Calculated properties

formula & symmetry & system & theory & result \\
\hline
Li2MnN & P6/mmm & - & HSE06 & theoretical band-gap energy 0.00 eV \\
Ti₂Si₃Se & Cmcm, no. 63 & - & r²SCAN & magnetic moment 0.00 μB per atom \\
Mn2FeRh4Sb & Pmmn & (001) surface & r²SCAN & work function φ 4.44 eV \\
V(NH₃)O₂F & Pc, no. 7 & - & r²SCAN+D4 & ΔE_f -1.59 eV per atom \\
NaSr₃GaSbAsTe₂ & P2₁/c, no. 14 & - & r²SCAN+rVV10 & theoretical smallest direct gap 1.26 eV \\
TaSiAs & Pnma & interstitial H & r²SCAN & net spin moment change of the simulation cell after inserting one hydrogen atom 0.00 μB \\
Cs3SbO4 & Pmmn & - & r²SCAN+rVV10 & ΔE_f -1.76 eV per atom \\
RaCO3 & Pbcm & - & r²SCAN+rVV10 & theoretical band-gap energy 4.67 eV \\
LiCaZnAlO4 & I-4 & - & r²SCAN & incompressibility 93 GPa \\
AlCrO₃ & R3c, no. 161 & ion: Cu, by: interstitial, directions: 1 & a search for hops corrected in HSE06 (with a learned potential, which alone relaxed some or all structures) & HSE06 diffusion barrier for interstitial copper along the most favourable path 2.56 eV \\
Cu2MgTe2 & P-3m1 & - & r²SCAN & theoretical density 6.19 g/cm^3; formation energy ΔE_cp relative to the most competing phases 113 meV/atom; cohesive energy 3.16 eV per atom \\
Cu24Ge7Te & Imm2 & dilute Te solute & r²SCAN & solution energy E_sol of the solute 1.10 eV; enthalpy of solution of the dopant at saturation 1.38 eV; solute misfit volume ΔV 10.7 Å3; binding energy of the impurity-vacancy pair 0.38 eV \\